First-principles data

Q: What does r2SCANh give for PbBi3Ge5O14(AsO4) (P1)?
A: The theoretical band gap is 4.05 eV.

Q: What does r2SCAN give for Li₂As₇Te₁₂ (Cm)?
A: The density is 5.76 g/cm³, the cohesive energy is 2.53 eV/atom and the states at Fermi level is 0.307 per eV per atom.

Q: What does r2SCAN give for Al₂₂GaGdGe₆O₄₈ (P1) (remark: the magnetic order is undecided)?
A: The largest atomic moment is 6.81 μB.

Task: estimate the r2SCAN result for the (001) surface of SrBe2N2 (I4/mcm) (remark: about 2.5 eV more on a face of like energy).
Answer: semilocal ionisation energy 1.31 eV and semilocal electron affinity -1.02 eV

Q: What does r2SCAN give for UB₆O₁₂ (R-3)?
A: The energy of formation is -2.60 eV/atom.

Q: What does r2SCAN+rVV10 give for an ordered In₀.₅Ga₀.₅Te(13-41) slab (R3m) (remark: perhaps lowered by a distortion)?
A: The surface energy is 0.34 J/m2.

Task: estimate the r2SCAN+rVV10 result for CdCu₂GeTeS₃ (Cm).
Answer: energy of formation -0.41 eV/atom

Q: What does r2SCAN give for InZrSc₂P₂S₂ (R-3m)?
A: The density is 4.26 g/cm³, the energy above competing phases is 63 meV/atom, the cohesive energy is 5.16 eV/atom and the states at Fermi level is 0.19 per eV per atom.

Task: estimate the r2SCAN result for an YKCs₂H₆(11-23) slab (R-3m) (remark: perhaps lowered by a distortion).
Answer: surface energy 0.25 J/m2

Task: estimate the r2SCAN result for Ti₄NiMg₃O₁₂ (R-3).
Answer: energy of formation -3.05 eV/atom

Task: estimate the HSE06 result for Bi₁₆TiSi₁₁O₄₉ (P1).
Answer: net moment 0.00 μB/atom

Task: estimate the r2SCAN result for the (001) surface of Cs2NaYBr6 (P21/c).
Answer: surface energy 0.19 J/m2

Q: What does r2SCAN+rVV10 give for RhPt₂Bi₂Te₄ (P-3m1)?
A: The net moment is 0.00 μB/atom.

Task: estimate the r2SCAN+rVV10 result for Bi₈W₄₄Zr₈Rb₃ (P4/mmm) (nonmagnetic calculation).
Answer: density 12.72 g/cm³, cohesive energy 7.03 eV/atom and states at Fermi level 0.371 per eV per atom

Task: estimate the r2SCAN+rVV10 result for an ordered MgSe₀.₅S₀.₅(11-24) slab (P-6m2).
Answer: ionization energy 5.27 eV

Task: estimate the r2SCAN result for ThB2O5 (P21/c).
Answer: net moment 0.00 μB/atom

Q: What does HSE06 give for WSnNaCs₄O₃F₉ (Pm)?
A: The theoretical band gap is 5.59 eV.

Q: What does r2SCAN give for a HgRb₂H₄(011) slab (P2₁/m)?
A: The surface energy is 0.13 J/m2.

Q: What does r2SCAN give for Ga₃Ni₂ (P-4c2)?
A: The energy of formation is -0.22 eV/atom.

Task: estimate the r2SCAN result for a BiTi₂As(10-10) slab (P6₃/mmc).
Answer: adsorption energy of Cl by r2SCAN -1.58 eV

Q: What does r2SCAN give for Au₃CuY₄Si₄ (P6₃/mmc)?
A: The net moment is 0.00 μB/atom.

Q: What does r2SCAN give for an InBa₂TlO₅(010) slab (Ima2)?
A: The ionization energy is 5.06 eV.

Q: What does r2SCAN+U+rVV10 give for a (010)-oriented surface of CuReO₄ (copper(I) perrhenate) (Pbcn)?
A: The surface energy is 0.29 J/m2.

Task: estimate the r2SCAN result for the (210) surface of D03 Ta3W (Fm-3m).
Answer: work function 4.11 eV

Q: What does r2SCAN give for KIn3Cr2VCl12 (P1)?
A: The energy of formation is -1.43 eV/atom.

Task: estimate the r2SCAN result for the (110) surface of GdAl2 (Fd-3m).
Answer: work function 3.96 eV

Q: What does r2SCAN+U give for LaBi₈Fe₇B₁₆O₄₈ (R-3)?
A: The shear modulus is 60 GPa and the Young's modulus is 157 GPa.

Q: What does PBEsol give for CrWSi (I4/mmm)?
A: The net moment is 0.00 μB/atom.

Task: estimate the r2SCAN result for Na2PdPtCuAg (P-1).
Answer: density 8.15 g/cm³, energy above competing phases 21 meV/atom, cohesive energy 3.30 eV/atom and states at Fermi level 0.33 per eV per atom

Task: estimate the r2SCAN+U result for Fe₂YO₅ (P2₁/c).
Answer: density 5.18 g/cm³ and energy above competing phases 30 meV/atom

Task: estimate the HSE06 result for ZnNH₂F (I2₁2₁2₁).
Answer: theoretical band gap 5.41 eV

When CaSi2O5 (C2/c) is measured, the bulk modulus is 178.2 GPa (titanite A2/a, isothermal, A2/a phase stable above about 0.2 GPa, K' fixed at 4, high-pressure X-ray diffraction).
Task: estimate the r2SCAN result for titanite-type CaSi₂O₅.
Answer: bulk modulus 181 GPa